DFT results

1. (01-12) InF3, ligand transfer F* + BCl3 → Cl* + BFCl2, which hands Cl to a top In atom (originally bonded to 6 F; already with 1 Cl in place of as many F), periodic surface cell, 1.17 nm² in area: r2SCAN+rVV10 length of the newly formed Cl-In bond in the product 2.46 angstrom